Q: What does r2SCAN+rVV10 give for CaYBiSe4 (No. 10)?
A: The C44 is 27.8 GPa, the C55 is 36.4 GPa, the C66 is 31.0 GPa, the C15 is -15.9 GPa, the C25 is 8.7 GPa and the C35 is -2.3 GPa.

Q: What does r2SCAN meta-GGA give for 6H-CaAlSi (P63/mmc)?
A: The C11 is 154 GPa, the C12 is 61.6 GPa, the C13 is 21.0 GPa, the C33 is 74.6 GPa and the C44 is 40.7 GPa.

Q: What does r2SCAN+U give for CaCoO3 (No. 2)?
A: The C24 is 0.1 GPa, the C25 is 12.6 GPa, the C26 is -9.2 GPa, the C34 is -7.5 GPa, the C35 is 40.0 GPa and the C36 is 5.2 GPa.

Task: estimate the r2SCAN meta-GGA result for BaIn11Ga (C2/m).
Answer: C46 -0.7 GPa

Q: What does r2SCAN meta-GGA give for CaH2P4O12 (No. 14)?
A: The C46 is -1.3 GPa.

Task: estimate the r2SCAN+rVV10 result for K3OCl (No. 62).
Answer: C44 9.8 GPa, C55 13.0 GPa and C66 11.2 GPa

Q: What does r2SCAN meta-GGA give for Ca2Ir4GeSi3 (No. 115)?
A: The C11 is 220 GPa, the C12 is 143 GPa, the C13 is 130 GPa, the C33 is 220 GPa, the C44 is 51.2 GPa and the C66 is 76.0 GPa.

Q: What does r2SCAN meta-GGA give for EuRh2Ge2 (I4/mmm)?
A: The C11 is 202 GPa, the C12 is 85.3 GPa, the C13 is 66.6 GPa, the C33 is 143 GPa, the C44 is 67.9 GPa and the C66 is 93.0 GPa.

Q: What does r2SCAN+rVV10 give for C16H30Al2N2O2 (No. 2)?
A: The C24 is -0.9 GPa, the C25 is 1.7 GPa, the C26 is 1.0 GPa, the C34 is 1.6 GPa, the C35 is 3.9 GPa and the C36 is -0.1 GPa.

Task: estimate the r2SCAN+U result for VW3(PO4)6 (No. 1).
Answer: C11 124 GPa, C12 21.2 GPa, C13 51.4 GPa, C22 109 GPa, C23 46.5 GPa and C33 76.5 GPa

Task: estimate the r2SCAN meta-GGA result for Sc2Rh4Ir2C (No. 139).
Answer: C11 394 GPa, C12 140 GPa, C13 179 GPa, C33 386 GPa, C44 141 GPa and C66 96.6 GPa

Task: estimate the r2SCAN meta-GGA result for Na(C2H5O2N)(NO3) (No. 9).
Answer: C46 0.6 GPa

Q: What does r2SCAN meta-GGA give for Ta2Fe3Si (P63/mmc)?
A: The C11 is 414 GPa, the C12 is 120 GPa, the C13 is 89.9 GPa, the C33 is 379 GPa and the C44 is 98.1 GPa.

Q: What does r2SCAN meta-GGA give for Ba2AgGa (No. 11)?
A: The C46 is -1.3 GPa.

Q: What does r2SCAN meta-GGA give for Hf2ZrNiPd3As4 (No. 6)?
A: The C44 is 59.0 GPa, the C55 is 52.3 GPa, the C66 is 76.6 GPa, the C15 is 2.6 GPa, the C25 is -0.2 GPa and the C35 is 8.0 GPa.

Task: estimate the r2SCAN+rVV10 result for KAlSb4 (Pnma).
Answer: C11 37.1 GPa, C12 17.9 GPa, C13 13.5 GPa, C22 74.1 GPa, C23 12.1 GPa and C33 44.3 GPa

Q: What does r2SCAN meta-GGA give for TbNiGe2 (No. 63)?
A: The C11 is 155 GPa, the C12 is 81.3 GPa, the C13 is 71.7 GPa, the C22 is 176 GPa, the C23 is 109 GPa and the C33 is 157 GPa.

Task: estimate the r2SCAN+U result for BaMo2F8 (No. 71).
Answer: C44 14.2 GPa, C55 23.9 GPa and C66 5.3 GPa

Q: What does r2SCAN meta-GGA give for CaZnGa3 (No. 119)?
A: The C11 is 122 GPa, the C12 is 32.8 GPa, the C13 is 32.2 GPa, the C33 is 154 GPa, the C44 is 46.4 GPa and the C66 is 35.0 GPa.

Task: estimate the r2SCAN meta-GGA result for Y6P2Se3S (C2/m).
Answer: C44 86.2 GPa, C55 47.6 GPa, C66 41.5 GPa, C15 21.2 GPa, C25 -11.1 GPa and C35 -8.5 GPa

Task: estimate the r2SCAN+U result for Sr4NiTaO8 (No. 65).
Answer: C44 64.0 GPa, C55 21.7 GPa and C66 62.2 GPa

Q: What does r2SCAN meta-GGA give for BaMg2Ag4 (No. 139)?
A: The C11 is 90.5 GPa, the C12 is 45.2 GPa, the C13 is 27.8 GPa, the C33 is 89.9 GPa, the C44 is 18.6 GPa and the C66 is 14.8 GPa.

Task: estimate the r2SCAN+rVV10 result for C20H20N6O8Zn (P-1).
Answer: C45 -1.2 GPa, C46 -0.8 GPa and C56 -5.6 GPa

Task: estimate the r2SCAN+rVV10 result for GaAl2SnSe6 (No. 15).
Answer: C44 15.7 GPa, C55 13.4 GPa, C66 7.8 GPa, C15 -1.8 GPa, C25 -4.7 GPa and C35 -11.7 GPa